Within PBE, ordered Si0.5Ge0.5 in P63/mmc is found to have a bulk modulus B0 of 71 GPa.